First-principles data

1. Mg3 Ru1 (#139): r2SCAN+SOC calculated band gap Eg 0.00 eV
2. Co2 Fe1 Ni2 Pt5(110) slab (#123), 3.8 Å slab: GGA-PBEsol calculated band gap Eg 0.00 eV
3. Ga1 Sb3 Sn1 Zn1 (#44): HSE (remark: doubtful) calculated band gap Eg 0.31 eV
4. Co1 Cr1 V4(110) slab (#123), 4.1 Å slab: HSE calculated band gap Eg 0.00 eV
5. I2 Pb3 S2, (110) thin film, approximately 12 Å thick, indexed in the ordered unit cell, with Ge on the outermost Pb sites: HSE calculated band gap Eg 2.45 eV
6. Ni4 Sn2 Y1 Zn1 (#166): r²SCAN calculated band gap Eg 0.00 eV
7. Hf2 O6 Ti1(001) slab (#136), 9.4 Å slab: GW (G0W0 from r2SCAN) calculated band gap Eg 5.27 eV
8. Al2 Ba1 Mg1 Si1(100) slab (#44), 9.0 Å slab: rev-vdW-DF2 calculated band gap Eg 0.00 eV